First-principles data

Within rVV10, a 2D sheet of CrPd2O6 (space group C2/m) (1-layer) is found to have an energy of formation of -0.86 eV/atom.